Task: estimate the r2SCAN with HSE06 band edges result for a vacant O site in LiO2Ta (P63/mmc) (in the growth that favours it most).
Answer: formation energy with Fermi level in mid gap 1.30 eV

Task: estimate the r²SCAN result for the (101) surface of kesterite Cu2ZnSnSe4 (I-4) (ending in Se over Zn and, on the other side, ending in Cu over Se and Cu).
Answer: mean surface energy 0.42 J/m² and mean tensile surface stress averaged over directions 0.0 N/m

Task: estimate the r2SCAN+rVV10 result for the (0 0 1) CuGaGeTe4 surface (I-4) (Ga termination above 2 Te, from the bulk band edges).
Answer: ionization energy 4.85 eV

Task: estimate the r2SCAN with HSE06 band edges result for F incorporated on the S sublattice in CdCu4S8Sn2Zn (P-42m) (site 4n at 0.26 0.26 0.14, in the growth that favours it most).
Answer: formation energy with Fermi level in mid gap 1.03 eV

Task: estimate the r²SCAN result for the (11-20) surface of hexagonal Ni2In (P63/mmc) (ending in Ni2In over Ni2In).
Answer: outer atoms move out from slab middle (Ni) -0.16 Å and outer atoms move out from slab middle (In) 0.37 Å

Task: estimate the r2SCAN with HSE06 band edges result for a vacant O site in Ba4Nb2O9 (P63/m) (site 12i at 0.11 0.36 0.61) (remark: further charges may be stable).
Answer: zero phonon line (hole capture at charge 0) 3.59 eV, relaxation energy (hole capture at charge 0) 0.91 eV, mean phonon energy (hole capture at charge 0) 50 meV, lower bound on the Huang Rhys factor (hole capture at charge 0) 18.3, classical barrier to nonradiative capture (hole capture at charge 0) 1.98 eV and emission peak if radiative (hole capture at charge 0) 2.68 eV

Task: estimate the r²SCAN result for a neutral vacant La site in CuLaOTe (P4/nmm) (La-rich).
Answer: formation energy 6.86 eV

Q: What does r2SCAN+rVV10 give for the (1 1 -1) Te9V2 surface (C2/c) (Te termination above Te and Te)?
A: The surface energy is 0.19 J/m2.

Q: What does r²SCAN give for a dilute Ag solute in Hf3Al3C5 (P63/mmc) (remark: it replaces Al; with a chemical potential of -0.42 eV for the replaced atom)?
A: The heat of solution from its element is 2.73 eV.

Q: What does r2SCAN+rVV10 with HSE06 band edges give for Ge incorporated on the As sublattice in As2S2Se (P21/c) (site 4e at 0.29 0.67 0.98)?
A: The transition level above valence band (+1/0) is 0.34 eV, the transition level below conduction band (+1/0) is 1.45 eV, the transition level above valence band (0/-1) is 0.73 eV and the transition level below conduction band (0/-1) is 1.06 eV.

Task: estimate the r2SCAN+rVV10 result for the (01-12) surface of Rb4CdBr6 (R-3c) (ending in half a plane of Rb over Br, from the bulk band edges).
Answer: electron affinity 1.00 eV

Q: What does r²SCAN give for the (1 0 0) CaHf2Rh3 surface (P4/mmm) (half a layer of Rh termination above CaHf2)?
A: The work function is 3.60 eV.